Compound; System; Functional; Lowest optical phonon frequency at Γ (imaginary shown as negative) [1/cm]
CuAu-ordered Ga2AsSb; (001) biaxial strain, ε = +1.2%; GGA-PBEsol; 59.49